{"compound": "monoclinic CaPbHfTiO6", "space_group": "Pm, no. 6", "method": "r²SCAN", "remark": "doubtful: it includes the strain energy of another functional's geometry", "mixing enthalpy with respect to Pmm2 CaPbTi2O6 and Pmm2 CaPbHf2O6 [meV/atom]": 7.310}